Simulation summary

F on O's site in amorphous InGaZnO4 of low density (5.24 g/cm³), mean over 3 sites with 2 Ga around the defect's anion, Fermi level at the conduction band minimum, against ½F2 and ½O2 | HSE06 hybrid DFT (remark: a learned potential made the glass; not checked against measurements) | formation energy in charge state +1: -0.50 eV
amorphous indium gallium oxide (3:1 In:Ga) with one O replaced by F, O site originally coordinated by Ga (1.97 Å) and three In (2.12, 2.19, 2.32 Å), E_F at the CBM, referenced to ½F2 and ½O2 | r2SCAN meta-GGA (remark: a learned potential made the glass; not checked against measurements; one site in one model) | formation energy in charge state +1: -1.77 eV